AM05 gives YNbN<sub>2</sub> (Pnma, No. 62) a density of states within about 0.4 eV of the Fermi level of 0.270 states/eV per atom.

DFT-PBEsol predicts that TaNb<sub>3</sub>Pd<sub>8</sub> (Immm, No. 71) (remark: doubtful: it relaxed to a cell whose proportions differ from the given one's by over 8%) has a density of states within about 0.4 eV of the Fermi level of 0.637 states/eV per atom, a highest zone-centre vibration of the computed cell of 218.1 cm⁻¹ and an energy of mixing from TaPd2 and NbPd2 in the I4/mmm structure of 0.074 meV/atom.

HSE03 gives a neutral C interstitial in NbWCo6 (P-6m2) (24-atom cell) a density of states within about 0.4 eV of the Fermi level of 0.352 states/eV per atom, a spin polarisation near the Fermi level of 19.99 %, a net spin moment of the cell of 14.14 μB and a largest spin moment on one atom of 1.327 μB.

DFT-HSE06 gives a neutral Pd-on-Au antisite in PdAu (Pmma) (32-atom cell) a density of states within about 0.4 eV of the Fermi level of 0.576 states/eV per atom.